clean germanium (001) 2×1 surface under an equibiaxial in-plane strain of −3.0%, neutral S atom on Ge's site, 1.20 nm² cell by r2SCAN+rVV10 (remark: this method missed its lab check) => E_seg(9→1), top layer, negative = favourable -3.19 eV, segregation energy from layer 9 to layer 2, negative if favorable -1.79 eV, ΔE_seg (L9 → L3, sub-dimer-row site), <0 favourable -1.49 eV, ΔE(9→4) between dimer rows, negative when favorable -0.55 eV, E(layer 6) − E(layer 9) -0.18 eV
(2×1) phase of Cl-covered Si(001), neutral N atom on Si's site, 2.36 nm² cell by r2SCAN+rVV10 (remark: this method missed its lab check; includes a rearrangement of the surface; other bonds change too; the dopant has lost some of that site's bonds) => E_seg(9→1), top layer, negative = favourable -0.78 eV